DFT results

CrMoSb₄ [Cm]; HSE06; magnetic moment 0.0 μB/atom
AlCo₄Mn₂Ge [P4/mmm], +3% uniaxial strain along [001]; LDA; magnetic moment 1.1 μB/atom
Sn₂Pd₂Nd [I4/mmm]; HLE17 (remark: doubtful: the run may have ended in a false, metastable or unconverged electronic or spin state); magnetic moment 0.9 μB/atom
WIr₃O₈ [Immm]; r²SCAN; magnetic moment 0.1 μB/atom
FeLiBr₂I₂ [C2], -1.5% biaxial strain in the (001) plane; rSCAN; magnetic moment 0.0 μB/atom
SnFe₅ [P3̄m1], -4.5% biaxial strain in the (0001) plane, other dimensions held; r²SCAN; magnetic moment 2.1 μB/atom
CrW₄NbN₆ [P6̄m2], spins ferromagnetic; GGA-PBEsol; magnetic moment 0.0 μB/atom
HfTi2Cr2N5 [R3m]; LDA; magnetic moment 0.5 μB/atom
Ir₃Cr [Pm3̄m]; AM05; magnetic moment 0.3 μB/atom
trigonal iron thiogallate, spins alternating (0001) planes; LDA; magnetic moment 0.0 μB/atom
B20 MnSi [P213]; GGA-PBEsol; magnetic moment 0.5 μB/atom [lab value: saturation moment per atom = 0.2 μB (below Curie temperature)]
RhKF₆ [R3̄], -1% biaxial strain in the (10-10) plane; LDA; magnetic moment 0.2 μB/atom
Pd₁₂VTi₂ [I4/m]; r²SCAN; magnetic moment 0.2 μB/atom
Ir₆CrTa [P4/mmm]; MS0; magnetic moment 0.2 μB/atom
Ir₂FeMo [Pmmm], on the lattice of CrFeIr2; TM; magnetic moment 0.6 μB/atom
Au₂MnLi [Fm3̄m], spins up-up-down-down; LDA; magnetic moment 0.0 μB/atom